{"compound": "isolated Na atom on a suspended pristine 1H-WS₂ monolayer", "method": "RPBE on r2SCAN+rVV10 geometries", "remark": "the same calculation in r2SCAN+rVV10 missed its lab check", "binding energy (at its deepest site, against the free atom, positive if bound) [eV]": 0.41, "energy relative to the free atom (at the transition state for passing through) [eV]": 8.61}